* Ta3Nb4W2 (C2/m): r2SCAN calculated E_gap 0.0 eV
* Cs3Pb2I5Cl2 (I4/mmm, No. 139): r²SCAN+rVV10 barycentre of the filled part of the I 5p band referenced to the valence band edge E_v -1.72 eV, number of electrons in occupied 3p states per Cl atom 5.7, barycentre of the filled part of the Cl 3p band referenced to the valence band edge E_v -2.22 eV
* C12H14Cl2O5S (P-1): r2SCAN electronic band gap at the r2SCAN level without SOC 2.33 eV
* Ba3DyInS6 (R-3c): HSE06 (remark: 4f levels left out) calculated E_gap 3.5 eV
* Li4Y3USe8 (R-3m, No. 166): r2SCAN average volume of lithium atoms by Bader partitioning 4.1 Å³, average volume of yttrium atoms by Bader partitioning 15.1 Å³, average volume of uranium atoms by Bader partitioning 21.8 Å³, average volume of selenium atoms by Bader partitioning 36.8 Å³
* Fe5Ti3O12 (P1, No. 1): r²SCAN+U shifted to the HSE06 gap calculated optical absorption onset relative to E_g 0.09 eV, photon energy at which the direct absorption coefficient reaches 10 μm⁻¹ 1.90 eV, direct optical absorption coefficient α at λ = 589 nm 2.4 per μm, ideal solar cell efficiency η (thickness L = 0.5 μm, direct absorption) 25.4 %
* TiZnBi (I4/mmm, No. 139): r2SCAN formation energy -0.2 eV/atom
* Ti2VAl (P4/mmm, No. 123): r2SCAN resistivity × MFP, worst axis 20.1 ×10⁻¹⁶ Ω m²